Computed values

- Sr3Nb2O7 (I4/mmm): r2SCAN formation energy -3.08 eV/atom